Computed values

Calculations on an As dangling bond (back-bonded to two Ga and one In) near the Al2O3/In0.5Ga0.5As(110) interface (0.6 Å deep in In0.5Ga0.5As, from interface 1 at its top (110) face bordering Al2O3) with hybrid DFT (HSE06) (remark: one site in one model; the defect moves or rebonds away from this site; a charge may be bound only by the small cell; this method failed its lab check on Si and SiC) yield an E_t − E_v (0/-1), In0.5Ga0.5As of 0.00 eV, a CTL (0/-1) depth below the In0.5Ga0.5As CBM of 0.52 eV, a trap energy E_T − E_V for the 0/-1 transition, with respect to the a-Al2O3 valence band of 4.11 eV and an energy from the 0/-1 transition level up to the amorphous Al2O3 CBM of 1.33 eV.